Relaxed structures from a DFT study of F on O's site next to La on Zr's site in ZrO2 (P21/c)

They can include metastable forms and reference structures, such as a clean host or a free molecule. Learned potentials proposed many of the starting structures, and made any amorphous part.

A periodic cell (FLaO95Zr47), relaxed in HSE06:
144
Lattice="-4.2653 -10.3944 -5.2491 4.2653 -10.3944 5.2491 -11.1837 5.1972 5.2491" pbc="T T T"
Zr -3.376 -10.175 -3.726
O -4.93 -9.036 -2.746
O -4.487 -6.521 -2.509
O -4.407 -11.662 -2.393
O -2.603 -4.251 -1.857
O -2.501 -14.67 -1.828
O -7.81 -9.476 -1.776
O -2.583 -9.465 -1.85
Zr -6.062 -10.571 -1.514
Zr -6.111 -5.46 -1.541
Zr -3.779 -13.222 -1.067
Zr -9.001 -8.006 -1.085
Zr -3.802 -8.006 -1.106
O -2.085 -17.299 -0.805
O -7.23 -12.105 -0.82
O -2.08 -12.086 -0.778
O -12.376 -6.917 -0.804
O -7.279 -6.918 -0.783
O -2.105 -6.88 -0.78
O -5.554 -3.953 -0.18
O -0.235 -19.475 -0.129
O -5.388 -14.325 -0.084
O -0.212 -14.321 -0.109
O -10.549 -9.136 -0.107
O -5.381 -9.113 -0.118
O -0.224 -9.142 -0.114
O -10.543 -3.93 -0.114
O -10.077 -6.45 0.13
O -4.939 -6.473 0.112
O -4.928 -11.655 0.156
O -3.286 -3.572 0.649
O -3.046 -13.887 0.802
O -8.226 -8.672 0.821
O -3.047 -8.695 0.783
O -13.345 -3.494 0.789
O -8.232 -3.468 0.808
Zr -1.345 -17.96 1.092
Zr -6.484 -12.769 1.099
Zr -1.341 -12.761 1.082
Zr -11.645 -7.575 1.11
Zr -6.51 -7.59 1.102
Zr -1.333 -7.589 1.108
Zr -11.635 -2.384 1.104
Zr -6.505 -2.381 1.095
La -1.387 -2.492 1.178
Zr -4.279 -15.368 1.529
Zr 0.911 -15.366 1.521
Zr -9.399 -10.18 1.526
Zr -4.252 -10.176 1.523
Zr 0.911 -10.187 1.525
Zr -9.403 -4.974 1.53
Zr -4.292 -5.033 1.528
Zr 0.965 -5.022 1.538
Zr -4.274 0.247 1.546
O -2.564 -16.481 1.819
O -7.687 -11.283 1.824
O -2.548 -11.288 1.833
O -12.847 -6.082 1.827
O -7.687 -6.074 1.823
O -2.531 -6.089 1.837
O -7.694 -0.892 1.832
O -2.567 -0.698 1.857
O -0.714 -14.285 2.488
O -5.849 -14.247 2.514
O -10.954 -9.06 2.509
O -5.826 -9.068 2.5
O -0.659 -9.093 2.506
O -10.968 -3.858 2.511
O -5.819 -3.872 2.502
O -5.858 1.349 2.516
O -5.374 -16.918 2.743
O -0.233 -11.754 2.723
O -10.486 -11.748 2.732
O -5.379 -6.551 2.744
O -0.201 -6.586 2.748
O -10.518 -6.528 2.745
O -0.532 -4.013 2.655
O -5.366 -1.335 2.734
O -5.364 -11.727 2.758
O -10.515 -1.335 2.751
O -8.652 -14.702 3.406
O -3.541 -14.713 3.414
O -8.644 -9.515 3.424
O -3.492 -9.497 3.414
O 1.676 -9.527 3.436
O -8.647 -4.31 3.426
O -3.44 -4.261 3.363
O -8.636 0.888 3.411
Zr -6.937 -15.802 3.727
Zr -12.048 -10.612 3.733
Zr -6.929 -10.609 3.72
Zr -1.791 -10.609 3.719
Zr -12.082 -5.405 3.717
Zr -6.941 -5.414 3.719
Zr -1.76 -5.433 3.735
Zr -12.079 -0.233 3.713
Zr -6.932 -0.219 3.72
Zr 0.265 -13.304 4.092
Zr -9.837 -8.014 4.148
Zr -4.695 -8.02 4.147
Zr -4.675 -2.816 4.13
Zr -9.823 2.382 4.132
Zr -9.815 -13.195 4.16
Zr -4.705 -13.207 4.154
Zr 0.472 -8.029 4.157
Zr -9.847 -2.82 4.162
F 2.048 -12.056 4.278
O -8.126 -6.908 4.442
O -8.12 -12.102 4.459
O -2.997 -12.095 4.454
O -3 -6.9 4.459
O -8.133 -1.707 4.46
O -6.26 -9.129 5.119
O -1.126 -9.128 5.126
O -6.254 -3.932 5.12
O -11.299 1.154 5.072
O -10.933 4.016 5.232
O -0.659 -11.672 5.348
O -5.797 -6.456 5.345
O -5.81 -11.654 5.377
O -10.936 -11.646 5.368
O -10.933 -6.46 5.369
O -0.661 -6.461 5.364
O -10.941 -1.318 5.388
O -5.793 -1.265 5.354
O -9.071 -8.689 6.031
O -3.941 -8.687 6.041
O -9.069 -3.503 6.048
O -3.929 -3.491 6.016
O 1.183 -8.633 6.06
O -9.092 1.731 6.056
Zr -7.362 -7.58 6.33
Zr -2.23 -7.578 6.341
Zr -7.353 -2.385 6.322
Zr -5.105 -4.989 6.745
Zr -5.135 -10.174 6.773
O -8.579 -11.292 7.076
O -8.55 -6.085 7.078
O -3.416 -6.081 7.069
O -8.534 -0.906 7.08
O -6.7 -9.054 7.731
O -6.701 -3.877 7.749
O -6.217 -6.536 7.938
Zr -7.716 -5.322 8.9

A periodic cell (FLaO95Zr47), relaxed in DD-r2SCAN (20.6% exact exchange):
144
Lattice="-4.2734 -10.3983 -5.2344 4.2734 -10.3983 5.2344 -11.1317 5.1992 5.2344" pbc="T T T"
Zr -3.38 -10.186 -3.713
O -4.93 -9.034 -2.727
O -4.471 -6.525 -2.508
O -4.391 -11.667 -2.392
O -2.516 -14.705 -1.796
O -2.596 -9.494 -1.819
O -2.618 -4.279 -1.82
O -7.818 -9.523 -1.74
Zr -6.045 -10.569 -1.51
Zr -6.095 -5.458 -1.537
Zr -3.77 -13.221 -1.063
Zr -8.978 -8.006 -1.083
Zr -3.794 -8.004 -1.1
O -7.182 -12.147 -0.855
O -2.056 -17.338 -0.828
O -2.053 -12.119 -0.798
O -7.235 -6.957 -0.809
O -12.321 -6.947 -0.825
O -2.078 -6.911 -0.801
O -5.545 -3.962 -0.174
O -0.239 -19.488 -0.119
O -5.378 -14.335 -0.077
O -0.215 -14.33 -0.101
O -10.524 -9.143 -0.101
O -5.37 -9.121 -0.109
O -0.228 -9.147 -0.106
O -10.517 -3.936 -0.107
O -4.903 -11.658 0.148
O -10.037 -6.452 0.122
O -4.914 -6.474 0.105
O -3.318 -3.516 0.69
O -3.052 -13.863 0.825
O -3.053 -8.667 0.809
O -8.219 -8.643 0.845
O -13.319 -3.47 0.809
O -8.221 -3.442 0.831
Zr -1.333 -17.973 1.091
Zr -6.457 -12.781 1.094
Zr -1.328 -12.772 1.08
Zr -11.604 -7.584 1.107
Zr -6.483 -7.6 1.1
Zr -1.32 -7.595 1.105
Zr -11.593 -2.391 1.101
Zr -6.478 -2.389 1.094
La -1.383 -2.498 1.182
Zr -4.259 -15.38 1.525
Zr 0.915 -15.378 1.519
Zr -9.364 -10.189 1.521
Zr -4.232 -10.186 1.52
Zr 0.915 -10.197 1.523
Zr -9.368 -4.983 1.525
Zr -4.274 -5.04 1.524
Zr 0.968 -5.029 1.534
Zr -4.254 0.24 1.539
O -2.524 -16.456 1.788
O -7.632 -11.256 1.79
O -2.509 -11.263 1.803
O -12.779 -6.057 1.799
O -2.487 -6.05 1.8
O -7.633 -6.047 1.792
O -7.64 -0.864 1.801
O -2.517 -0.653 1.816
O -0.707 -14.287 2.489
O -5.827 -14.249 2.514
O -10.918 -9.062 2.508
O -5.805 -9.069 2.501
O -0.651 -9.091 2.507
O -10.93 -3.857 2.511
O -5.801 -3.872 2.503
O -5.835 1.351 2.515
O -5.337 -16.929 2.728
O -10.432 -11.756 2.718
O -0.21 -11.761 2.711
O -5.328 -11.734 2.743
O -5.343 -6.556 2.731
O -0.178 -6.589 2.734
O -10.466 -6.534 2.731
O -0.521 -4.011 2.657
O -10.461 -1.339 2.737
O -5.328 -1.34 2.718
O -3.537 -14.751 3.43
O -8.63 -14.737 3.42
O -8.624 -9.549 3.44
O -3.489 -9.533 3.431
O -8.627 -4.344 3.442
O -3.441 -4.3 3.383
O -8.613 0.859 3.426
O 1.664 -9.567 3.459
Zr -6.898 -15.804 3.717
Zr -11.992 -10.613 3.723
Zr -6.891 -10.609 3.71
Zr -1.767 -10.607 3.709
Zr -12.027 -5.402 3.708
Zr -6.902 -5.412 3.71
Zr -1.737 -5.431 3.727
Zr -12.022 -0.229 3.703
Zr -6.893 -0.215 3.709
Zr 0.281 -13.302 4.083
Zr -9.77 -13.197 4.149
Zr -4.674 -13.207 4.143
Zr -9.79 -8.013 4.136
Zr -4.665 -8.019 4.137
Zr 0.488 -8.026 4.147
Zr -4.646 -2.813 4.119
Zr -9.778 2.387 4.123
F 2.089 -12.103 4.235
Zr -9.799 -2.818 4.151
O -8.055 -12.137 4.421
O -2.946 -12.131 4.416
O -8.061 -6.942 4.406
O -2.948 -6.937 4.418
O -8.067 -1.739 4.422
O -6.228 -9.137 5.112
O -1.107 -9.133 5.119
O -6.221 -3.938 5.114
O -11.25 1.15 5.065
O -10.872 4.017 5.217
O -0.629 -11.668 5.325
O -10.873 -11.649 5.348
O -10.87 -6.46 5.348
O -5.749 -6.457 5.326
O -0.628 -6.461 5.343
O -5.744 -1.264 5.332
O -5.762 -11.657 5.355
O -10.876 -1.317 5.367
O -9.04 -8.664 6.04
O -3.925 -8.661 6.05
O -3.914 -3.461 6.025
O 1.18 -8.599 6.073
O -9.035 -3.477 6.059
O -9.062 1.76 6.064
Zr -7.313 -7.589 6.314
Zr -2.194 -7.588 6.324
Zr -7.303 -2.392 6.307
Zr -5.064 -4.995 6.728
Zr -5.092 -10.184 6.755
O -8.504 -11.269 7.034
O -8.477 -6.06 7.035
O -3.355 -6.054 7.023
O -8.456 -0.875 7.034
O -6.656 -9.056 7.718
O -6.656 -3.875 7.735
O -6.162 -6.542 7.914
Zr -7.661 -5.324 8.883

A periodic cell (FLaO95Zr47), relaxed in r2SCAN:
144
Lattice="-4.2817 -10.4501 -5.2588 4.2817 -10.4501 5.2588 -11.1779 5.2251 5.2588" pbc="T T T"
Zr -3.389 -10.232 -3.733
O -4.947 -9.079 -2.741
O -4.481 -6.559 -2.518
O -4.399 -11.727 -2.403
O -2.523 -14.781 -1.799
O -2.603 -9.545 -1.822
O -2.627 -4.304 -1.823
O -7.842 -9.573 -1.744
Zr -6.063 -10.627 -1.515
Zr -6.113 -5.49 -1.542
Zr -3.785 -13.291 -1.07
Zr -9.011 -8.051 -1.09
Zr -3.808 -8.048 -1.108
O -7.207 -12.21 -0.862
O -2.063 -17.427 -0.836
O -2.059 -12.183 -0.807
O -12.363 -6.985 -0.834
O -7.26 -6.994 -0.816
O -2.084 -6.949 -0.809
O -5.566 -3.984 -0.175
O -0.243 -19.584 -0.121
O -5.401 -14.406 -0.079
O -0.219 -14.402 -0.103
O -10.565 -9.189 -0.102
O -5.393 -9.168 -0.111
O -0.233 -9.193 -0.107
O -10.557 -3.956 -0.108
O -4.918 -11.715 0.149
O -10.069 -6.483 0.124
O -4.928 -6.506 0.107
O -3.328 -3.529 0.699
O -3.065 -13.929 0.833
O -3.065 -8.708 0.818
O -13.368 -3.483 0.819
O -8.251 -3.456 0.839
O -8.25 -8.684 0.853
Zr -1.337 -18.058 1.098
Zr -6.479 -12.84 1.102
Zr -1.332 -12.831 1.087
Zr -11.644 -7.617 1.115
Zr -6.506 -7.633 1.107
Zr -1.325 -7.629 1.113
Zr -11.633 -2.398 1.108
Zr -6.5 -2.396 1.101
La -1.385 -2.505 1.184
Zr -4.278 -15.452 1.53
Zr 0.914 -15.45 1.524
Zr -9.402 -10.236 1.526
Zr -4.251 -10.232 1.525
Zr 0.915 -10.243 1.528
Zr -4.294 -5.06 1.528
Zr -9.405 -5.003 1.53
Zr 0.968 -5.049 1.54
Zr -4.272 0.244 1.544
O -2.535 -16.535 1.792
O -7.662 -11.309 1.794
O -2.521 -11.316 1.807
O -12.827 -6.084 1.803
O -7.663 -6.075 1.796
O -2.5 -6.078 1.804
O -7.669 -0.866 1.805
O -2.528 -0.657 1.822
O -0.717 -14.358 2.499
O -5.855 -14.32 2.524
O -10.964 -9.106 2.519
O -5.833 -9.113 2.512
O -0.66 -9.136 2.518
O -10.976 -3.875 2.522
O -5.83 -3.89 2.514
O -5.862 1.358 2.525
O -5.356 -17.015 2.742
O -10.47 -11.815 2.732
O -0.21 -11.82 2.724
O -10.503 -6.568 2.745
O -5.363 -6.59 2.744
O -0.179 -6.622 2.748
O -0.532 -4.031 2.666
O -5.347 -1.348 2.732
O -5.347 -11.794 2.756
O -10.499 -1.345 2.751
O -8.665 -14.814 3.441
O -3.461 -4.327 3.407
O -8.648 0.861 3.446
O -3.554 -14.827 3.45
O -8.659 -9.6 3.461
O -3.506 -9.584 3.452
O 1.666 -9.617 3.479
O -8.662 -4.368 3.463
Zr -6.925 -15.887 3.736
Zr -12.038 -10.67 3.742
Zr -6.918 -10.666 3.73
Zr -1.776 -10.664 3.728
Zr -1.747 -5.461 3.745
Zr -12.072 -5.433 3.728
Zr -6.929 -5.443 3.73
Zr -12.069 -0.235 3.723
Zr -6.92 -0.22 3.728
Zr 0.275 -13.372 4.101
Zr -4.67 -2.832 4.136
Zr -9.819 2.395 4.14
Zr -9.811 -13.267 4.166
Zr -4.697 -13.278 4.16
F 2.096 -12.168 4.248
Zr -9.833 -8.057 4.154
Zr -4.688 -8.063 4.154
Zr 0.483 -8.07 4.165
Zr -9.842 -2.835 4.168
O -8.089 -12.201 4.437
O -2.962 -12.195 4.432
O -8.095 -6.98 4.422
O -2.963 -6.976 4.434
O -8.102 -1.75 4.438
O -6.26 -9.183 5.135
O -1.121 -9.179 5.141
O -6.254 -3.958 5.137
O -11.3 1.157 5.088
O -10.912 4.039 5.243
O -10.915 -11.706 5.374
O -5.786 -11.714 5.381
O -0.635 -11.726 5.351
O -10.912 -6.491 5.374
O -5.772 -6.489 5.352
O -0.633 -6.492 5.369
O -10.919 -1.322 5.393
O -5.768 -1.269 5.358
O -9.08 -8.704 6.074
O -3.946 -8.701 6.083
O 1.177 -8.64 6.105
O -9.076 -3.49 6.092
O -3.937 -3.474 6.059
O -9.103 1.772 6.097
Zr -7.345 -7.621 6.346
Zr -7.335 -2.4 6.337
Zr -2.208 -7.622 6.355
Zr -5.121 -10.229 6.784
Zr -5.092 -5.016 6.758
O -8.543 -11.321 7.062
O -8.516 -6.085 7.061
O -3.375 -6.081 7.051
O -8.495 -0.877 7.062
O -6.693 -9.1 7.753
O -6.693 -3.894 7.771
O -6.19 -6.576 7.951
Zr -7.696 -5.352 8.925
